{"compound": "Au3Sb2", "space_group": "P2_1/c", "method": "MVS", "density of electronic states g(E) within roughly 0.4 eV on either side of the Fermi level [states/eV per atom]": 0.334}
{"compound": "HfZrTi2N4", "space_group": "P4mm", "method": "r2SCAN meta-GGA", "unit cell dimension a [Å]": 3.131, "lattice constant c [Å]": 8.820, "ρ [g/cc]": 8.094, "average nearest-neighbor distance [Å]": 2.115, "minimum atomic pair distance r_min [Å]": 2.029}
{"compound": "ZnMoO4", "space_group": "C2/c", "system": "nanosheet, 1-layer", "method": "HSE06 hybrid DFT", "electron affinity [eV]": 4.28}
{"compound": "Li6S2Se", "space_group": "I4/mmm", "method": "r2SCAN meta-GGA", "remark": "doubtful", "average electron effective mass [m_e]": 0.39}
{"compound": "RhSn4", "space_group": "Ccce", "system": "(010) surface plane, film 11.5 angstroms in thickness", "method": "r2SCAN meta-GGA", "vacuum work function [eV]": 4.44}
{"compound": "K2NaNbO4", "space_group": "I-4", "method": "DFT (PBEsol)", "unit cell dimension a [Å]": 5.717, "lattice constant c [Å]": 9.268, "ρ [g/cc]": 2.829, "average nearest-neighbor distance [Å]": 2.112, "minimum atomic pair distance r_min [Å]": 1.855}
{"compound": "TaS2", "space_group": "R-3m", "system": "Pt_{Ta} center, Pt doping level: 25%", "method": "LAK", "density of electronic states g(E) within roughly 0.4 eV on either side of the Fermi level [states/eV per atom]": 0.375}
{"compound": "V3SiC", "space_group": "Cmcm", "system": "(110) surface plane, film 8.6 angstroms in thickness", "method": "DFT (PBEsol)", "density of electronic states g(E) within roughly 0.2 eV on either side of the Fermi level [states/eV per atom]": 0.776}
{"compound": "Ge2SnClF7", "space_group": "Cm", "method": "rev-vdW-DF2", "formation energy per atom [eV atom⁻¹]": -2.12}
{"compound": "Hf3Zr2Se6Te4", "space_group": "P3m1", "system": "vanadium incorporated on the zirconium sublattice (site 1 of 2), site fraction 1/6", "method": "rVV10", "density of electronic states g(E) within roughly 0.4 eV on either side of the Fermi level [states/eV per atom]": 0.280, "spin polarisation near the Fermi level [%]": 23.04, "total spin magnetic moment of the cell [Bohr magnetons]": 1.404, "maximum local spin moment [Bohr magnetons]": 1.554}
{"compound": "Nb4Mn5Al", "space_group": "P4/mmm", "system": "(110) surface plane, film 6.4 angstroms in thickness", "method": "HSE06 hybrid DFT", "density of electronic states g(E) within roughly 0.2 eV on either side of the Fermi level [states/eV per atom]": 0.446, "spin polarisation near the Fermi level [%]": -11.96, "maximum local spin moment [Bohr magnetons]": 3.641}
{"compound": "W2MoVO8", "space_group": "Cmmm", "method": "PET-OMat-S (machine-learned potential)", "remark": "doubtful: it relaxed to a cell whose proportions differ from the given one's by over 8%", "bulk modulus B [GPa]": 208}
{"compound": "RuB", "space_group": "P6_3/mmc", "system": "(10-10) surface plane, film 7.4 angstroms in thickness", "method": "r2SCAN+SOC", "density of electronic states g(E) within roughly 0.2 eV on either side of the Fermi level [states/eV per atom]": 0.448}
{"compound": "Ru4Co7Ni", "space_group": "P3m1", "system": "Cu_{Ru} center (site 3 of 4), Cu doping level: 6.25%", "method": "r2SCAN meta-GGA", "density of electronic states g(E) within roughly 0.4 eV on either side of the Fermi level [states/eV per atom]": 0.965, "spin polarisation near the Fermi level [%]": -25.05, "total spin magnetic moment of the cell [Bohr magnetons]": 53.96, "maximum local spin moment [Bohr magnetons]": 1.977}
{"compound": "HfTe", "system": "film with its surfaces parallel to the (11-20) planes, thickness ≈ 7 Å, Se substituted for the outermost Te", "method": "r2SCAN meta-GGA", "electron affinity [eV]": 3.44}
{"compound": "RbNa2Bi", "space_group": "Fm-3m", "method": "HSE06 hybrid DFT", "formation energy per atom [eV atom⁻¹]": -0.43}
{"compound": "Cu3AsS4", "space_group": "P-43m", "system": "Pd substituting for As, 1 in 4", "method": "r2SCAN meta-GGA", "energy of substitution [eV]": 0.09}
{"compound": "Ti3CN2", "space_group": "P4/nmm", "system": "(100) surface plane, film 7.5 angstroms in thickness", "method": "r2SCAN meta-GGA", "average nearest-neighbor distance [Å]": 2.033, "height difference between the highest and lowest nuclei in the film [Å]": 6.127, "minimum atomic pair distance r_min [Å]": 1.976}
{"compound": "HfPdSi", "space_group": "Pnma", "system": "In_{Si} center, site fraction 1/8", "method": "DFT (PBEsol)", "calculated energy separation between the highest filled and lowest empty states [eV]": 0.000}
{"compound": "ZrW2MoSe5S3", "space_group": "Pm", "method": "rev-vdW-DF2", "density of electronic states g(E) within roughly 0.4 eV on either side of the Fermi level [states/eV per atom]": 0.341, "energy of mixing ΔE_mix (reference states: ZrW2MoS8 and ZrW2MoSe8, both in space group Pmm2) [meV/atom]": 10.21}
{"compound": "Cs3VO2S2", "space_group": "Imm2", "system": "(100) surface plane, film 13.0 angstroms in thickness", "method": "r2SCAN meta-GGA", "calculated E_gap [eV]": 2.25}
{"compound": "SnGe3C2", "space_group": "P3m1", "system": "(11-20) surface plane, film 7.2 angstroms in thickness", "method": "PET-MAD-S 1.6 (machine-learned potential)", "surface energy γ [J m⁻²]": 1.07}
{"compound": "Ga8Se3S5", "space_group": "P1", "system": "Cl substituting for Se (site 1 of 3), 1 in 6", "method": "r2SCAN+rVV10", "remark": "doubtful: the moment doesn't fit the electron count, so bands are partly filled on this k-mesh", "total spin magnetic moment of the cell [Bohr magnetons]": 0.778, "maximum local spin moment [Bohr magnetons]": 0.077}
{"compound": "Rb2Li4SbBi", "space_group": "Pmm2", "system": "neutral Li_{Sb} center, 32-atom host supercell", "method": "r2SCAN meta-GGA", "total spin magnetic moment of the cell [Bohr magnetons]": 2, "maximum local spin moment [Bohr magnetons]": 0.020}
{"compound": "CrZrCN", "space_group": "R3m", "system": "neutral N vacancy, 28-atom cell, from the pure elements", "method": "DFT (PBEsol)", "remark": "not the ground state", "ΔE_f [eV]": 1.71}
{"compound": "Zr4Ta2C5", "space_group": "C2/m", "system": "(110) surface, 9.3 Å film", "method": "DFT-LDA", "surface energy γ [J m⁻²]": 3.15}
{"compound": "Ti2NbZn3", "space_group": "P4/mmm", "system": "(110) surface plane, film 4.0 angstroms in thickness", "method": "r2SCAN+D3(BJ)", "density of electronic states g(E) within roughly 0.2 eV on either side of the Fermi level [states/eV per atom]": 1.611}
{"compound": "HfWSi2C4", "space_group": "P3m1", "method": "DFT (PBEsol)", "formation energy per atom [eV atom⁻¹]": 0.10}
{"compound": "Na2TaVSe4", "space_group": "P-6m2", "method": "LC-ωPBE", "calculated width of the largest electronic gap close to E_F [eV]": 3.097, "calculated energy separation between the highest filled and lowest empty states [eV]": 3.097}
{"compound": "VWIr2", "space_group": "Imma", "method": "r2SCAN meta-GGA", "ρ [g/cc]": 17.90, "average nearest-neighbor distance [Å]": 2.559, "unit cell dimension a [Å]": 5.564, "lattice parameter b [Å]": 6.762, "lattice constant c [Å]": 6.108, "mean interatomic distance between vanadium and its 11 nearest neighbouring atoms [Å]": 2.690}
{"compound": "Y2Cu3Ga2", "space_group": "C2/m", "method": "HSE06 hybrid DFT", "calculated E_gap [eV]": 0.00}
{"compound": "CrAg8", "space_group": "I4/mmm", "system": "(001) surface plane, film 8.1 angstroms in thickness", "method": "DFT (PBEsol)", "maximum local spin moment [Bohr magnetons]": 4.104}